Calculated properties

We ran r²SCAN on HSE06 geometries on substitutional N on the O site adjacent to substitutional Y on the Hf site in monoclinic hafnia (P2₁/c) (charge +3, spin 1/2, on the O site with 3 Hf at a mean 2.08 Å, about C1 symmetry, nucleus: Hf with 7 O at 2.03 to 2.49 Å, 3.41 Å from the atom with the most spin) (remark: the isotropic part lacks core polarization) and found that its isotropic ¹⁷⁷Hf hyperfine coupling a is 8.30 MHz and its axial ¹⁷⁷Hf hyperfine coupling b (A∥ = a + 2b) is 1.21 MHz.

We ran HSE06 on substitutional Co on the Hf site in HZO (Pc) (polar orthorhombic phase, Hf and Zr in alternate (001) planes, charge -3, spin 1, about C1 symmetry, nucleus: Hf with 8 O at 2.03 to 2.88 Å, 4.7 Å from the atom with the most spin) (remark: hardly checked against measurements for such a metal; the isotropic part lacks core polarization) and found that its isotropic ¹⁷⁷Hf hyperfine coupling a is -0.71 MHz and its axial ¹⁷⁷Hf hyperfine coupling b (A∥ = a + 2b) is 0.04 MHz.